Formula, Space group, Case, Method, Result, experiment
LaAl2C, P6222, -, PBE, calculated band gap E_g 0.00 eV, -
rhombohedral InGa₃AlP₅, R3m, ε_biax = +0.75% in the (0001) plane, r2SCAN, lowest zone-center optical phonon frequency (negative if imaginary) 50.14 1/cm; one-third of the trace of the high-frequency dielectric tensor 9.052; n_∞ (orientational average) 3.009, -
trigonal In₅GaAs₆, P31m, -, HSEsol, calculated band gap E_g 0.37 eV, -
hexagonal GdCu₃P₃, P6₃/mmc, -, PBE+U, magnetic moment 0.00 μB/atom, -
WTi3Si2Ge2, Pm, -2.4% biaxial strain in the (001) plane, r2SCAN, calculated band gap E_g 0.00 eV, -
Nb2AlN3, C2/m, -, PBEsol, average volume per atom 9.8 A^3/atom, -
tetragonal V₂O₂Te, I4₁md, under an applied pressure of 5 GPa, SCAN, density of states within about 0.2 eV of the Fermi energy 0.529 states/eV per atom; DOS spin polarization near E_F 74.43 %; largest single-site spin moment (m_max) 1.479 Bohr magnetons, -
tetragonal MgLu₂O₄, I4/mmm, constrained to the MgLa₂O₄ lattice, PBEsol, harmonic average of the effective mass of holes over crystal directions 1.233 mₑ, -
orthorhombic SiVP₃, Pnma, -, PBE, average volume per atom 17.4 A^3/atom, -
NaCl-type TmN, -, sheared by +3.6% between the [001] and [110] axes, MACE-MPA-0 (machine-learned potential), strain energy per atom 7.535 meV/atom; τ 4.877 GPa, -
rhombohedral Pb₂ZrSnO₆, R3m, -, LDA, heat of formation -2.17 eV per atom, -
monoclinic Ag₂CoSn, Pm, -, MACE-MPA-0 (machine-learned potential), lowest zone-center optical phonon frequency (negative if imaginary) 55.53 1/cm, -
α-AlF3, R-3c, +2% biaxial strain in the (0001) plane, PBEsol, lowest zone-center optical phonon frequency (negative if imaginary) 48.35 1/cm; one-third of the trace of the high-frequency dielectric tensor 1.943; n_∞ (orientational average) 1.394; double refraction (n_e − n_o) 0.000, unstrained AlF3 (R-3c): refractive index 1.38 (at 589 nm)
cubic HfSi, Pm-3m, -, r2SCAN, total density of states (TDOS) at E_F 1.188 states/eV per atom, -
tetragonal Sr₂ZrSnO₆, P4/mmm, -, PBEsol, average volume per atom 13.7 A^3/atom, -
Ti4CrC5, R-3m, -1.5% biaxial strain in the (0001) plane, LDA, density of states within about 0.2 eV of the Fermi energy 0.287 states/eV per atom; DOS spin polarization near E_F 1.99 %; largest single-site spin moment (m_max) 0.111 Bohr magnetons, -